According to transition-state theory on rev-vdW-DF2//r2SCAN+rVV10, the reaction F* + SiMe3(NMe2) → NMe2* + SiMe3F (SiMe3(NMe2) = (dimethylamino)trimethylsilane) on a-Al2O3 with 7.2 F/nm² (1.11 nm² supercell, gas pressure 10 Pa) (remark: this method missed its lab check on sticking probabilities; one patch of a glass that a learned potential made; other bonds change too; the slab has a lower form) has a log10 of net reaction events per site per second at 150 °C, disregarding competing reactions of -7.8, a log10 of net reaction events per site per second at 250 °C, disregarding competing reactions of -4.1, a log10 of net reaction events per site per second at 350 °C, disregarding competing reactions of -3.5 and a log10 of net reaction events per site per second at 450 °C, disregarding competing reactions of -3.3.

At the HSE06 on r2SCAN geometries level, a Zn atom (bonded to 4 O; 3.15 Å from the defect) at an O vacancy holding one H (charge -1; as H on metal; the missing O was bonded to 2 In and 1 Zn; nearest metals In at 2.0 Å, In at 2.1 Å, Zn at 2.7 Å, Zn at 3.5 Å and In at 3.6 Å) in amorphous InGaZnO4 of low density (5.53 g/cm³) (remark: such values missed their lab check; a learned potential made the glass; it may ionize in a larger cell; metals trap two of the electrons, and in HSE06 such forms are almost never as stable as charge +1) shows a ⁶⁷Zn NMR quadrupolar coupling parameter C_Q of -22.2 MHz.

According to r2SCAN+rVV10//rev-vdW-DF2, TaF4 adsorbed on Al-terminated Al3Ta(110) (remark: the same calculation in rev-vdW-DF2 missed its lab check on binding energies) has a Gibbs free energy change on adsorption (harmonic) at 200 °C and 10 Pa of -1.90 eV, a Gibbs free energy change on adsorption (harmonic) at 300 °C and 10 Pa of -1.61 eV and a Gibbs free energy change on adsorption (harmonic) at 400 °C and 10 Pa of -1.33 eV.

According to HSE06-D3(BJ)//r2SCAN+rVV10, the reaction O-H* + HfCp(NMe2)3 → O-Hf(NMe2)3* + CpH (HfCp(NMe2)3 = (cyclopentadienyl)tris(dimethylamido)hafnium) on amorphous SiO2 with 4.1 OH per 100 Å² of surface (1.45 nm² surface unit cell) (remark: r2SCAN+rVV10 missed its lab check on barriers; a lower path may exist; one patch of a glass that a learned potential made; the slab has a lower form) has an activation barrier relative to the adsorbed state of 1.53 eV and a TS energy relative to separated reactants of 0.16 eV.

According to optB88-vdW//r2SCAN+rVV10, the reaction Ru(EtCp)2 → C14H17Ru* + H* (by C-H scission; Ru(EtCp)2 = bis(ethylcyclopentadienyl)ruthenium) at a full inhibitor layer of diethyl sulfide (bound by Et2S → C2H5S* + C2H5*; 2.5 per nm²) on bare ruthenium(0001) (1.57 nm² surface unit cell) (remark: not checked against measurements; the inhibitors move aside, over an unknown barrier) has a reaction energy from the separated reactants to the adsorbed products of 0.19 eV.

At the DFT (r2SCAN) level, C (Fd-3m, cubic) (tensile axis ∥ [110], all other σ_ij = 0) shows a small-strain Young's modulus of 1196 GPa.

At the r2SCAN+rVV10 level, an inhibitor layer of ethanethiol (bound by EtSH → C2H5S* + ½ H2) on bare TiN(100) (1.78 nm² cell) (remark: this method missed its lab check on layers' densities and losses; its electronic state is in doubt) shows a ΔE per molecule added, θ = 5 → 5.6 nm⁻² of -0.52 eV.

At the RPBE on r2SCAN geometries level, Cu solute in Ta (Im-3m, cubic) (remark: the same calculation in r2SCAN missed its lab check on differences between solutes) shows an equilibrium vacancy-mechanism diffusion activation energy Q, measured from its lowest-energy site of 3.56 eV.

According to ωB97M-V//r2SCAN+rVV10, the etch step *TiCl + HCl(g) → *TiCl-Cl + H (on 1 O) (HCl splitting its H-Cl bond) on chlorinated rutile TiO2(110), with 2.6 terminal Cl and 2.6 bridging Cl per nm² (1.15 nm² cell) (remark: not checked against measurements; a higher saddle may lie on the way; includes the strain of a crowded layer; sensitive to the slab's thickness; the saddle covers only a later part of the step) has an E_a from the adsorbed state of 0.09 eV, a TS energy relative to separated reactants of -0.48 eV and an overall barrier (largest rise from any state to a later one) of 0.09 eV.

At the DFT (r2SCAN) level, a Ga vacancy near the interface of amorphous SiO2 on amorphous InGaZnO4 (model 2) (a-InGaZnO4 side of interface 1, d = 2.4 Å) (remark: one site in one model; a metastable level in HSE06; the glass itself may hold the carrier; the defect moves or rebonds away from this site; includes a wider rearrangement of the stack; the same calculation in HSE06 missed its lab check) shows an E(+1/0) − E_V, with E_V of amorphous InGaZnO4 of 1.00 eV, an E(0/-1) − E_V, with E_V of amorphous InGaZnO4 of 0.87 eV, an E(-1/-2) − E_V, with E_V of amorphous InGaZnO4 of 1.09 eV and an E(-2/-3) − E_V, with E_V of amorphous InGaZnO4 of 0.86 eV.

According to r2SCAN+rVV10, an M-phase (P21/c) Hf0.5Zr0.5O2 (110) film with 8 layers of metal ions and vacuum on both sides (hafnium planes alternating with zirconium planes, each surface carrying 3 NH in place of 3 O per 38 Å² cell) (remark: the same calculation in HSE06 missed its lab check; sensitive to the arrangement of H; the k-mesh can miss a band edge) has a bulk-referenced ionization potential (average of the two surfaces) of 5.41 eV.

According to HISS, aluminum on the gallium site with added fluorine near the interface of a-Al2O3 on a-InGaZnO4 (a-InGaZnO4 side of interface 1, d = 6.3 Å) (remark: one site in one model; not checked against measurements) has an energy gain on capture of a free F atom (positive if bound) without change of the charge state 0 of 1.33 eV, a binding energy of F relative to a free F atom (positive if bound), Fermi level at the VBM of amorphous InGaZnO4 of 1.33 eV, an energy required to remove the F atom to a free atom, with the Fermi level at midgap of amorphous InGaZnO4 of 1.98 eV and a detachment energy of fluorine as a free atom when the Fermi level lies at the conduction band edge of amorphous InGaZnO4 of 3.76 eV.